platinum germanide (Pt2Ge) [P31m, trigonal], platinum-site cadmium (Cd_Pt) (10-fold site), on 1 of 18 sublattice sites
functional: DFT (PBEsol)
substitution energy: 1.02 eV